Simulation summary

Within HSE06 ΔSCF on r2SCAN+rVV10 geometries, a C atom (in C6H15HfO3; bonded to 3 H and C; one of 4 alike) of the adsorbed product of the step O-Hf(OiPr)3* + H2O → O-Hf(OH)(OiPr)2* + iPrOH (earlier: Hf(OiPr)4 monomer binds at O-H and loses OiPr as iPrOH) on α-cristobalite SiO2 (101) with silanol number αOH = 4.9 nm⁻² (single silanols) (coverage 0.61 × 10¹⁴ cm⁻²) (remark: its lab check passed, but had no case like this; the product may have lower forms) is found to have a C 1s BE (vs. E_vac of the adsorbate-free surface, one-point calibration to experiment) of 290.06 eV.

A C atom (in C14H17Ru; bonded to 2 H and C, and to Ir of the surface) of the adsorbed product of the step Ru(EtCp)2 → C14H17Ru* + H* (Ru(EtCp)2 dissociates at a C-H bond of an ethyl's CH3) on Ir(111) with one fcc-bound O atom per four top-layer Ir atoms (2×2 periodicity) (coverage 0.98 × 10¹⁴ cm⁻²) was studied in r2SCAN ΔSCF on r2SCAN+rVV10 geometries (remark: its lab check passed, but had no case like this; the product may have lower forms), where its C 1s core-level binding energy (CLBE, Fermi-level reference, aligned to one measured peak) equals 282.73 eV.

Within r2SCAN ΔSCF on r2SCAN+rVV10 geometries, a C atom (in C5H5Ru; bonded to H, 2 C and Ru; one of 5 alike) of the adsorbed product of the step RuCp2 → Ru(C5H5)* + C5H5* on bare TiN(100) (coverage 0.86 per nm²) (remark: its lab check passed, but had no case like this; the product may have lower forms) is found to have a C 1s core-level binding energy (CLBE, Fermi-level reference, aligned to one measured peak) of 284.83 eV.

Within PBEsol ΔSCF on r2SCAN+rVV10 geometries, a C atom (in C2F3O2, which has no bond to the surface; bonded to 3 F and C) of reacted CF3COOH (split into C2F3O2 (with no bond to the surface) and H (on N)) on Si3N4(0001) (β phase, NH2: 6.0 nm⁻², NH: 6.0 nm⁻²) (coverage 0.67 × 10¹⁴ cm⁻²) (remark: its lab check passed, but had no case like this; other products may be lower) is found to have a C 1s BE (vs. E_vac of the adsorbate-free surface, one-point calibration to experiment) of 295.81 eV.

Within r2SCAN ΔSCF on r2SCAN+rVV10 geometries, a C atom (in C8H10O2Ru; bonded to 2 H, C and Ru; one of 2 alike) of the adsorbed product of the step Ru(dmbd)(CO)3 → Ru(dmbd)(CO)2* + CO* (dmbd = 2,3-dimethylbutadiene) on clean Ru(0001) surface (coverage 0.99 × 10¹⁴ cm⁻²) (remark: its lab check passed, but had no case like this; the product may have lower forms; a charge-transfer final state, so the main line may lie higher) is found to have a C 1s core-level binding energy (CLBE, Fermi-level reference, aligned to one measured peak) of 283.60 eV.

Within r2SCAN ΔSCF on r2SCAN+rVV10 geometries, a C atom (bonded to 2 H and 2 C) of intact adsorbed Si(nPr)Cl3 on hydroxyl-covered monoclinic HfO2(-111) with OH densities of 2.3 nm⁻² (terminal) and 2.3 nm⁻² (bridging) (coverage 0.76 × 10¹⁴ cm⁻²) (remark: its lab check passed, but had no case like this; at best metastable, as a reacted form is lower) is found to have a C 1s BE (vs. E_vac of the adsorbate-free surface, one-point calibration to experiment) of 290.02 eV.

Within PBEsol ΔSCF on r2SCAN+rVV10 geometries, a C atom (bonded to 3 H and C; one of 3 alike) of gaseous tris(ethylcyclopentadienyl)yttrium (Y(EtCp)3) (isolated molecule) (remark: its lab check passed, but lacked some of these elements) is found to have a C 1s XPS binding energy on the vacuum scale with single-line experimental calibration of 290.38 eV and a C 1s BE shift from C with 4 bonded H neighbors in CH4 vapor of -0.46 eV.

Within HSE06 ΔSCF on r2SCAN+rVV10 geometries, a C atom (in C5H13AlO; bonded to H, O and 2 C) of reacted AlMe2(OiPr) (inserted into a surface Si-Si bond) on H-terminated Si(100)-(2×1) (one H per dimer atom) (coverage 0.85 × 10¹⁴ cm⁻²) (remark: its lab check passed, but had no case like this; other products may be lower; less sure, as electrons probably drifted into a level that the hole pulls down) is found to have a C 1s BE (vs. E_vac of the adsorbate-free surface, one-point calibration to experiment) of 291.90 eV.